Computed values

Q: What does r2SCAN and r2SCAN+rVV10 give for MgAg₂SiSe₄ (I4̄2m, No. 121) (remark: signs depend on the cell's orientation)?
A: The electrons' part of the Pockels coefficient (r41) is 0.97 pm/V and the electrons' part of the Pockels coefficient (r63) is 1.08 pm/V.

Task: estimate the HSE06 + SOC result for n-type carriers in Zr₂Lu₂O₇ (C2/m, No. 12).
Answer: Seebeck coefficient at 600 K (doping 1e+18 per cm³) -492 μV/K, Seebeck coefficient at 600 K (doping 1e+19 per cm³) -297 μV/K and Seebeck coefficient at 600 K (doping 1e+20 per cm³) -123 μV/K

Task: estimate the r2SCAN result for Al₂Ca₅P₆ (Pbam, No. 55).
Answer: rms displacement at 298 K (P, a) 0.083 Å, rms displacement at 298 K (P, b) 0.084 Å and rms displacement at 298 K (P, c) 0.086 Å

Q: What does r2SCAN+rVV10 give for Mg₂BaSe₃ (Immm, No. 71)?
A: The mean on site force constant (Ba) is 49 N/m, the mean on site force constant (Mg) is 81 N/m and the mean on site force constant (Se) is 87 N/m.

Q: What does r2SCAN give for LaRh6Si4 (P-6m2)?
A: The phonon energy below which half of the resistivity at 77 K lies is 17 meV.

Q: What does r2SCAN give for SnZnCa₂O₅ (Cmc2₁, No. 36)?
A: The mean on site force constant (Ca) is 137 N/m, the mean on site force constant (Zn) is 189 N/m, the mean on site force constant (Sn) is 401 N/m and the mean on site force constant (O) is 179 N/m.

Q: What does r2SCAN+rVV10 give for Cu2MgSnTe4 (P-42m) (remark: may be too low, without LO-TO splitting)?
A: The highest phonon frequency is 292 cm-1.

Q: What does r2SCAN give for ZnBaTe₂O₇ (Ama2, No. 40)?
A: The electron Frohlich coupling is 3.84, the electron polaron binding is 205 meV, the hole Frohlich coupling is 4.61, the hole polaron binding is 243 meV and the mean longitudinal polar phonon is 50 meV.

Q: What does r2SCAN give for Zn₂Ge₂AsP₃ (C2, No. 5) (remark: signs depend on the cell's orientation)?
A: The piezoelectric stress coefficient (e14) is 0.08 C/m², the piezoelectric stress coefficient (e16) is -0.08 C/m², the piezoelectric stress coefficient (e21) is -0.08 C/m², the piezoelectric stress coefficient (e22) is -0.01 C/m², the piezoelectric stress coefficient (e23) is 0.00 C/m² and the piezoelectric stress coefficient (e25) is 0.05 C/m².

Task: estimate the r2SCAN result for NbCu₂NaS₄ (Ama2, No. 40).
Answer: calculated least direct gap 1.95 eV

Q: What does r2SCAN give for MgAl2TiO6 (R3) (remark: signs depend on the cell's orientation)?
A: The ions' part of the Pockels coefficient (r33) is -2.63 pm/V, the ions' part of the Pockels coefficient (r11) is -1.54 pm/V, the ions' part of the Pockels coefficient (r22) is 0.83 pm/V, the ions' part of the Pockels coefficient (r13) is 0.49 pm/V, the ions' part of the Pockels coefficient (r51) is -0.55 pm/V and the ions' part of the Pockels coefficient (r41) is -0.32 pm/V.

Task: estimate the r2SCAN+U result for Mn₂RbCs₂F₇ (I4/mmm, No. 139) (temperature: 300 K).
Answer: median speed (heat carriers along the best direction) 1.6 km/s and median lifetime (heat carriers along the best direction) 4.9 ps

Task: estimate the r2SCAN result for VBaF₇ (P2₁/m, No. 11).
Answer: rms displacement along one axis at 298 K (Ba) 0.104 Å, rms displacement along one axis at 298 K (V) 0.094 Å and rms displacement along one axis at 298 K (F) 0.153 Å

Q: What does r2SCAN + SOC give for electrons in Sr3Ca3As4P2 (P-62m) (remark: The undoped crystal's own electrons and holes change the coefficient by 10 μV/K or more up to 10¹⁸ per cm³ at 600 K and up to 10¹⁹ at 900 K, and the second set's often at heavier doping and lower temperature too. Those values hang on the gap, and on giving electrons and holes the same relaxation time. r2SCAN usually makes a gap too narrow. HSE06 gives these bands a gap of 0.65 eV)?
A: The Seebeck coefficient at 600 K (doping 1e+18 per cm³) is -319 μV/K, the Seebeck coefficient at 600 K (doping 1e+19 per cm³) is -344 μV/K, the Seebeck coefficient at 600 K (doping 1e+20 per cm³) is -180 μV/K and the Seebeck coefficient at 600 K (doping 1e+21 per cm³) is -83 μV/K.

Q: What does r2SCAN + SOC give for TiSn2O4 (P42/mbc) (remark: The undoped crystal's own electrons and holes change the coefficient by 10 μV/K or more up to 10¹⁸ per cm³ at 900 K, and the second set's often at heavier doping and lower temperature too. Those values hang on the gap, and on giving electrons and holes the same relaxation time. r2SCAN usually makes a gap too narrow)?
A: The undoped carriers of each sign (600 K) is 2.4e+15 per cm³ and the undoped carriers of each sign (900 K) is 2.5e+17 per cm³.

Task: estimate the r2SCAN+rVV10 result for Bi₂Pd₂Sr (P4/nmm, No. 129).
Answer: bulk modulus 75 GPa